DFT results

1. alpha-cristobalite SiO₂ (101) surface carrying 4.9 × 10¹⁴ single silanols/cm², band of the Hf-O stretch of OH bonded to Hf (the 3rd highest in wavenumber of 3 such; 2 modes per cell) at the reacting site before the step Hf-O-H* + SiCl4 → Hf-O-SiCl3* + HCl (earlier: HfCl4 binds at O-H and loses Cl as HCl, then H2O replaces the grafted group's Cl with OH, releasing HCl (three times)), 1.6 nm² cell: DFT-PBEsol (remark: such values missed their lab check in r2SCAN+rVV10) harmonic vibrational frequency (intensity-weighted average) 532 cm^-1
2. diamond cubic Si (Fd-3m), Te on Si's site next to interstitial C, charge +2, C1 symmetry, local vibrational mode: the 2nd highest of 5: HSE06 at r2SCAN's lattice vibrational wavenumber in the harmonic approximation using a cell with 64 sites and a single k point 730 cm^-1